First-principles data

At the HSEsol level, the (0001) surface of Pd [R-3m] (13.6 Å film) shows a density of states within about 0.2 eV of the Fermi level of 1.492 states/eV per atom.
At the optB88-vdW level, the tetragonal AuRh<sub>2</sub>Hf<sub>2</sub>(100) surface [No. 127] (11.0 Å slab) (remark: doubtful) shows a density of states within about 0.2 eV of the Fermi level of 0.541 states/eV per atom.
At the MS1 level, the tetragonal Ir<sub>4</sub>Ti<sub>4</sub>Zr<sub>5</sub>(101) surface [No. 87] (4.0 Å slab) shows a density of states within about 0.2 eV of the Fermi level of 1.156 states/eV per atom.
According to HSE06 hybrid DFT, tetragonal Ag<sub>3</sub>NiHf<sub>2</sub> [No. 99] has a density of states within about 0.2 eV of the Fermi level of 0.198 states/eV per atom, a spin polarisation near the Fermi level of -17.96 % and a largest spin moment on one atom of 0.235 μB.
At the HSE06 hybrid DFT level, the hexagonal BiInSc<sub>4</sub>N<sub>2</sub>(11-20) surface [No. 187] (4.9 Å slab) shows a density of states within about 0.2 eV of the Fermi level of 0.638 states/eV per atom.
At the rev-vdW-DF2 level, the tetragonal Pd<sub>2</sub>Nb<sub>5</sub>(100) surface [No. 139] (8.2 Å slab) shows a density of states within about 0.2 eV of the Fermi level of 1.049 states/eV per atom.
According to vdW-DF3-opt1, Y2TeSe [P4mm] has a density of states within about 0.2 eV of the Fermi level of 0.484 states/eV per atom and a mean Fermi velocity of 5.596 10⁵ m/s.
At the r2SCAN meta-GGA level, orthorhombic Rh<sub>5</sub>Nb [No. 65] shows a density of states within about 0.2 eV of the Fermi level of 0.750 states/eV per atom.